DFT results

1. Ti-for-Ru substitution at the Σ5 (310)[001] symmetric tilt grain boundary in RuAl of CsCl type, area per solute atom of 0.84 nm²: GGA-PBEsol (remark: not checked against measurements) lowest segregation energy, referenced to a substitutional site in bulk RuAl (negative values favour segregation) -1.55 eV